| Formula | Space group | System | Theory | Remark | Result | lab value |
|---|---|---|---|---|---|---|
| rhombohedral CoMnO3 | R3, no. 146 | at the lattice parameters of CoNbO3 | revPBE0 | - | magnetic moment per atom 0.60 Bohr magnetons per atom | unstrained CoMnO3 (ilmenite, R-3): saturation moment per atom = 0.144 μB (extrapolated to 0 K and infinite field) |
| monoclinic MnVCo6Ga4 | C2/m, no. 12 | - | r2SCAN+rVV10 | doubtful | magnetic moment per atom 0.58 Bohr magnetons per atom | - |
| tetragonal SrBaSi | P42/mmc, no. 131 | - | PBEsol | - | elastic tensor component C44 8.43 GPa; Poisson's ratio (Voigt–Reuss–Hill average) 0.291; polycrystalline P-wave velocity 3.379 km/s; aggregate shear-wave velocity V_S 1.835 km/s; θ_D from the mean sound velocity 180.9 K | - |
| cubic LiBC4P4 | P-43m, no. 215 | - | PBEsol | - | lowest q = 0 optical phonon frequency ν_opt (minus sign if imaginary) -35.32 cm-1; mean clamped-ion dielectric constant 3.167; zero-frequency electronic refractive index (directional average) 1.780; linear birefringence (e-ray index minus o-ray index) 0.000 | - |
| tetragonal LaPdBi2 | P4/nmm, no. 129 | - | SevenNet-l3i5 (machine-learned potential) | - | lowest q = 0 optical phonon frequency ν_opt (minus sign if imaginary) 25.40 cm-1 | - |
| monoclinic Pb2CdSe3 | C2/m, no. 12 | - | PBEsol | doubtful: it relaxed to a cell whose proportions differ from the given one's by over 8% | V/N 26.4 Å³/atom | - |
| RbSr2O6I | R-3 | - | HSE06 | - | calculated band gap E_g 4.50 eV | - |
| tetragonal Zr2TiGa | P4/mmm, no. 123 | - | r²SCAN | - | crystallographic density D_x 6.531 g/cm³; mean nearest-neighbour (NN) spacing 2.985 Å; lattice parameter a 4.284 Å; cell parameter along the c axis 4.157 Å; Ga-site bond length averaged over the 12 nearest neighbours 2.999 Å | - |